Simulation summary

Q: What does r2SCAN+rVV10 give for initially bare amorphous InGaZnO4, after adsorbing 12.0 HBr per nm² (1.16 nm² cell) (remark: a rebuilt layer, which a real surface needn't reach; one patch of a glass that a learned potential made)?
A: The average Bader atomic charge before the modification, for lifted surface Ga bonded to 1 of the added Br is 1.89 e, the mean Bader charge after the modification, lifted surface Ga bonded to 1 Br of the added atoms is 1.81 e, the mean d(Ga–O) of intact back bonds before modification (lifted surface Ga bearing 1 added Br) is 1.867 Å and the mean intact Ga–O back-bond length after modification for a raised surface Ga atom bound to 1 added Br is 1.876 Å.

Q: What does r2SCAN+rVV10 give for zinc-blende-type GaN alloyed with Zr, with cation-site fractions of 12.5% Zr and 4.17% compensating vacancies (fully relaxed Ga40Zr6N48 supercell, one special quasi-random structure) (remark: not checked against measurements)?
A: The cell length a is 4.536 Å.

Q: What does r2SCAN give for S substituting for Al at the Σ3 (112)[1-10] symmetric tilt grain boundary in CsCl-type NiAl (substituting on the most compressed Al site, one solute atom per 0.80 nm²) (remark: not checked against measurements)?
A: The segregation energy relative to a substitutional site in bulk NiAl (negative = favorable segregation) is -0.11 eV.

Q: What does rev-vdW-DF2//r2SCAN+rVV10 give for the Cl adatom on GaN(0001) with 3/4 of the top-layer Ga atoms capped by OH and 1/4 by H2O (adsorbate density 0.95 nm^-2) (remark: not checked against measurements; the slab has an unscreened polarization field; the surface is metastable, as it has a lower form)?
A: The Ead (negative values indicate attraction to the surface) is -0.95 eV and the ΔE_ads relative to ½ Cl2(g) is 0.46 eV.

Q: What does optB88-vdW//rev-vdW-DF2 give for loss of one F atom from adsorbed AlH(CH3)F to the surface, forming AlH(CH3)* and F*, on Al-terminated Al3Ta(110) (remark: this method puts whole depositions too far uphill)?
A: The ΔEr (each adsorbed species calculated separately) is 0.68 eV.

Task: estimate the r2SCAN result for ordered Y-for-Al substitution (1 per 6 Al sites) in AlN in P6_3mc (hexagonal wurtzite, P31m-symmetric Al5YN6 cell with no net charge, stretched along [0001], free of lateral and shear stress).
Answer: transverse strain ε_[2-1-10] under an applied tensile strain of 1% -0.2 %, transverse strain ε_[2-1-10] under an applied tensile strain of 2.5% -0.5 %, transverse strain ε_[2-1-10] under an applied tensile strain of 5% -1.0 %, transverse strain ε_[2-1-10] under an applied tensile strain of 7.5% -1.4 %, transverse strain ε_[2-1-10] under an applied tensile strain of 10% -1.7 % and transverse strain ε_[2-1-10] under an applied tensile strain of 12.5% -2.0 %

Q: What does HSE06 on r2SCAN geometries give for a Zn atom (bonded to 4 O; 3.83 Å from the defect) at an O vacancy (charge 0; the missing O was bonded to 4 Zn; nearest metals Zn at 1.4 Å, Zn at 1.7 Å, Zn at 2.1 Å, Zn at 2.5 Å and Zn at 3.6 Å) in In-Zn-O in the amorphous phase (In:Zn at. ratio 1:5) (remark: such values missed their lab check; a learned potential made the glass; the sign means little, as η is near 1)?
A: The ⁶⁷Zn NMR quadrupolar coupling parameter C_Q is 20.9 MHz.

Task: estimate the DD-PBE0 on HSE06 geometries result for Ge on Si's site next to a vacancy of C in 4H-SiC in P63mc (4H polytype, charge +1, spin 1/2, on the hexagonal site of Si and the quasi-cubic site of C, about Cs symmetry, nucleus: Si with 3 C at 1.85 to 1.90 Å, with the most spin, mean of 2 alike).
Answer: Voronoi spin population of the atom 0.158 electrons

Task: estimate the HSE06 ΔSCF on r2SCAN+rVV10 geometries result for an O atom (in N2O; bonded to N, and to Si of the surface) of reacted N2O (turned into CH3N2O (with CH3 from the slab, on Si)) on α-cristobalite SiO2(101) with 2.4 OSiMe3 and 2.4 OH per nm² (coverage 0.61 per nm²) (remark: its lab check passed, but had no case like this; one of several forms of this termination; other products may be lower).
Answer: oxygen 1s ionisation energy referred to the adsorbate-free surface's vacuum level after calibration against a single measured line 537.43 eV and ΔBE(O 1s) vs. the substrate peak 0.20 eV

Task: estimate the RPBE on rescaled rev-vdW-DF2 geometries result for the Ta(110) slab with a single Br-for-Ta substitution at 2.2 Å depth (remark: the same calculation in rev-vdW-DF2 missed its lab check on pure metals).
Answer: E_sub (Br from HBr(g) − ½H2(g), Ta to Ta(s)) 3.27 eV and ΔE_seg (this site minus the equivalent site at 4.6 Å depth) 0.40 eV

Task: estimate the scalar-relativistic r2SCAN result for an isolated neutral Mo–Te atom pair (lowest-energy state found, μ > 0 for Te(δ+) polarity).
Answer: electric dipole moment μ(r = 0.35 Å) -1.38 D, electric dipole moment μ(r = 0.4 Å) -2.84 D, electric dipole moment μ(r = 0.45 Å) -3.61 D, electric dipole moment μ(r = 0.5 Å) -3.64 D, electric dipole moment μ(r = 0.6 Å) 0.06 D and electric dipole moment μ(r = 0.7 Å) 2.25 D

Task: estimate the rev-vdW-DF2 result for loss of one F atom from adsorbed SiF2I to the surface, forming SiFI* and F*, on Si-terminated NbSi2(10-12) (remark: not checked against measurements).
Answer: ΔEr (each adsorbed species calculated separately) 0.34 eV

Task: estimate the PBEsol result for the Si vacancy on Zr-terminated CuAl2-type Zr2Si(110) (ideal cut, lowest-energy termination) (remark: the same calculation in r2SCAN missed its lab check on pure metals' adatoms; its lowest form is Zr vacancy plus Zr on Si's site; this ideal face wouldn't be stable in equilibrium).
Answer: Em (∥ [001]) 0.69 eV, diffusion activation energy Q = E_f + Em along [001], stoichiometric crystal at 300 °C 2.12 eV, migration barrier along [001] relative to the lowest metastable state on the path 0.65 eV, migration barrier perpendicular to [001] 1.27 eV, activation energy for diffusion perpendicular to [001] (formation + migration), stoichiometric crystal at 300 °C 2.70 eV and transition-state energy relative to the unreconstructed defect for migration perpendicular to [001] 1.23 eV

Q: What does optB88-vdW//rev-vdW-DF2 give for cod adsorbed on Ir(111) (cod: 1,5-cyclooctadiene) (remark: the same calculation in rev-vdW-DF2 missed its lab check)?
A: The adsorption energy, with more negative values meaning stronger binding is -1.95 eV and the ΔEf [CH4(g)/H2(g) reference] is 6.17 eV.

In experiments on Pd2Si (P-62m), the work function is 5.1 eV (approximate mid-value of reported values).
Task: estimate the RPBE//rev-vdW-DF2 result for a (0001)-oriented Pd2Si surface in P-62m (outer planes as cut: Pd3Si/Pd3Si2/Pd3Si/Pd3Si2 at depths of 0.0/1.7/3.5/5.2 Å) (remark: not checked against measurements).
Answer: WF 4.43 eV

Q: What does r2SCAN+rVV10 give for polar Pca2₁ ZrO2 containing Ni on 6.25% of cation sites together with compensating O-site vacancies on 3.12% of O sites (zero stress, single Zr30Ni2O62 SQS, single domain, axis 1 ∥ long axis, axis 3 ∥ P (fluorite reference))?
A: The e33^clamped-ion is 0.54 C m⁻², the piezoelectric tensor component e33, internal-displacement contribution is -1.33 C m⁻² and the clamped-ion C33 is 424 GPa.

Q: What does a collision-limit estimate on ωB97M-V//PBE0-D3(BJ) give for the gas-phase reaction ZnHF → ZnF + H (remark: not checked against measurements)?
A: The upper-limit estimate of log10(k∞ / s⁻¹) at T = 200 °C is -21.3, the upper-limit estimate of log10(k∞ / s⁻¹) at T = 300 °C is -14.7 and the upper-limit estimate of log10(k∞ / s⁻¹) at T = 400 °C is -10.0.

Task: estimate the r2SCAN ΔSCF on r2SCAN+rVV10 geometries result for a Zn atom (bonded to 2 C) of gaseous diisopropylzinc (Zn(iPr)2) (isolated molecule) (remark: its lab check passed, but lacked some of these elements; its calibration, in a metal, may not carry over).
Answer: Zn 2p3/2 CEBE (vs. vacuum, calibrated to one measured line) 1028.25 eV

Q: What does PBE0-D3(BJ) give for the gas-phase reaction SiI3OCH3 → SiIOCH3 + I2 (remark: not checked against measurements)?
A: The ΔrH(298 K) is 284.0 kJ/mol and the reaction entropy at 298 K and 1 bar is 162 J/(mol K).

Task: estimate the CCSD(T)//ωB97X-D3(BJ) result for the gas-phase dissociation AlMe2(iBu) → AlMe(iBu) + CH3 (remark: not checked against measurements).
Answer: bond cleavage energy at 0 K 3.54 eV

Q: What does RPBE + a Boltzmann size-effect model give for Ni3Sn in Pmmn (averaged over orientations, single crystal with fully diffuse surfaces, with the a axis shorter than b) (remark: not checked against measurements; its bulk resistivity comes from a calculation that missed its lab check)?
A: The square-wire resistivity at 295 K and 5 nm linewidth is 30.6 μΩ·cm, the square-wire resistivity at 295 K and 10 nm linewidth is 19.7 μΩ·cm, the square-wire resistivity at 295 K and 20 nm linewidth is 14.2 μΩ·cm and the square-wire resistivity at 295 K and 50 nm linewidth is 11.0 μΩ·cm.

Task: estimate the r2SCAN result for an O atom (bonded to 2 In, 1 Ga and 1 Zn at 1.92 to 2.19 Å) in amorphous mixed oxide of indium, gallium and zinc in the atomic proportions 2:2:1 (quenched structure 5, no defects) (remark: such values missed their lab check; a learned potential made the glass; the sign means little, as η is near 1).
Answer: C_Q (e²qQ/h) of ¹⁷O 1.86 MHz and quadrupolar asymmetry 0.99

Q: What does LAK ΔSCF on r2SCAN geometries give for a Ti atom (bonded to 2 O at 1.87 to 2.19 Å and 4 N at 2.05 to 2.21 Å; bonded to the added O; in the electrode's outer plane) at O on N's site (in the electrode's outer plane) in a stack of amorphous Al2O3 layer between (001)-oriented TiN electrodes with an additional 5.2 oxygen atoms per square nanometre (remark: atoms' shifts narrowly missed their lab check; one small model of the interface; the stack has a lower, rebuilt form)?
A: The Ti 2p binding energy shift with respect to the same atom without the defect is 0.00 eV.

Task: estimate the HSE06 (partly with r2SCAN force constants) + T-matrix and Boltzmann transport result for interstitial N in cubic BAs in F-43m (charge +1, no free-carrier scattering, 1e20 defects/cm³, 300 K, relaxation-time approximation) (remark: the same calculation in r2SCAN missed its lab check on dopants that give free carriers; from a small supercell, whose images affect the defect strongly; rough, as an atom is too loosely held to be harmonic).
Answer: ν at 50% cumulative κL 2.9 THz and MFP at the 50% point of the phonon thermal conductivity accumulation function 170 nm

Q: What does harmonic transition-state theory on r2SCAN+rVV10//rev-vdW-DF2 give for the reaction Al(CH2CHCH2)(N(CH3)2)2* → Al(CH2CHCH2)(N(CH3)2)* + N(CH3)2* on Al/Co-terminated CoAl(110) (remark: the same calculation in rev-vdW-DF2 missed its lab check on barriers; the slab's lower magnetic state isn't used)?
A: The log10(k_rev/s⁻¹) at 300 °C, per site at unit coverages is 9.9 and the log10 γ at 300 °C, γ = reaction probability per gas-surface collision is 0.0.

Q: What does r2SCAN-D4//ωB97X-D3(BJ) give for the gas-phase dissociative electron attachment e⁻ + GaHMe2 → GaHMe⁻ + CH3 (remark: not checked against measurements)?
A: The 0 K thermochemical threshold energy is 2.04 eV.

Task: estimate the r2SCAN+rVV10 result for zinc blende AlN doped with 33.3% Ga on the cation sites (fully relaxed Al32Ga16N48 supercell, one special quasi-random structure).
Answer: average Bader charge of Al 2.49 e, average Bader charge of Ga 1.64 e and average Bader charge of N -2.21 e

Task: estimate the transition-state theory on r2SCAN+rVV10 result for (2,4-dimethylpentadienyl)(ethylcyclopentadienyl)ruthenium adsorbed on a full inhibitor layer of acetic acid (bound by AcOH → C2H3O2* + ½ H2; 5.6 per nm²), less one molecule per cell, on clean TiN(100) surface (1.78 nm² periodic slab, gas held at 10 Pa) (remark: not checked against measurements; with estimated vibrations).
Answer: log10 of the equilibrium fractional coverage by the intact molecule at 250 °C, ignoring reactions -3.5

Task: estimate the r2SCAN result for the Σ11 (113)[1-10] symmetric tilt grain boundary in rock-salt TaC.
Answer: distance from the centre of the largest interstitial void to the nearest atomic nucleus 2.00 Å

Task: estimate the PBEsol result for the band of the symmetric Si-N stretch of NH bonded to two Si (mixed with the rock of CH3 bonded to Si; symmetric Si-C stretch of CH3 bonded to Si; one mode per cell) at the reacting site after the step N-H* + SiMe2(NMe2)2 → N-SiMe2(NMe2)* + HNMe2 on β-Si3N4(0001) covered with NH2 (6.0 nm⁻²) and NH (6.0 nm⁻²) (simulation cell of 1.5 nm²) (remark: such values missed their lab check in r2SCAN+rVV10; the product may have lower forms; less sure, as it couples to atoms that were held).
Answer: vibrational frequency in the harmonic approximation 686 1/cm

Task: estimate the PBEsol result for TiO2 (anatase, 8 f.u. cell, 1 Si in place of Ti) (space group P-42m, zero stress) (remark: not checked against measurements).
Answer: minimum Γ-point optical phonon wavenumber (24-atom cell, without LO/TO splitting) 70 1/cm and frequency of the highest zone-center optical mode (24 atoms per cell, no LO/TO splitting) 827 1/cm

Task: estimate the scalar-relativistic PBE0 result for an isolated neutral Li–Hg atom pair (pair energy minus the sum of the isolated-atom energies, lowest state found) (remark: not checked against measurements).
Answer: pair potential V(r) at r = 2.6 Å -0.086 eV